[r2SCAN+rVV10] rhombohedral ScCl3(0001)/hexagonal WS2(0001) junction: interfacial work of separation = 0.23 J/m², shortest distance across the interface = 3.47 Å, interface dipole potential step ΔV = -0.04 eV
[r2SCAN+rVV10] rhombohedral RbNdSe2(0001)/tetragonal CaMoO4(112) junction: interfacial work of separation = 0.26 J/m², shortest distance across the interface = 2.69 Å, interface dipole potential step ΔV = -1.79 eV
[r2SCAN+rVV10] Fd-3m Si(100) on P4/nmm SmSF(001): interfacial work of separation = 1.16 J/m², shortest distance across the interface = 2.34 Å, interface dipole potential step ΔV = 0.46 eV
[r2SCAN+rVV10] Fd-3m ZnCr2O4(100) on Pm-3m ScF3(100): interfacial work of separation = 2.01 J/m², shortest distance across the interface = 1.83 Å, interface dipole potential step ΔV = -0.84 eV
[r2SCAN+rVV10] P-3m1 CaZn2P2(0001) on I41/amd ZrSiO4(100): interfacial work of separation = 0.61 J/m², shortest distance across the interface = 2.04 Å, interface dipole potential step ΔV = 0.10 eV
[r2SCAN+rVV10] fcc Pt(111)/tetragonal Ba2TiSi2O8(100) junction (remark: this method failed a lab check: work of separation): interfacial work of separation = 0.87 J/m²
[r2SCAN+rVV10] hexagonal InGaO3(0001)/antifluorite Li2O(111) junction: interfacial work of separation = 0.57 J/m², shortest distance across the interface = 1.95 Å, interface dipole potential step ΔV = 2.01 eV
[r2SCAN+rVV10] rhombohedral Y2C(0001)/cubic PbSe(100) junction (remark: this method failed a lab check: work of separation): interfacial work of separation = 2.16 J/m²